{"compound": "ZrTaC2", "space_group": "P4/mmm, #123", "method": "PBEsol", "compression modulus [GPa]": 289}
{"compound": "ScMg", "space_group": "Pm-3m, #221", "system": "on the lattice of ScAg", "method": "PBEsol", "compression modulus [GPa]": 86}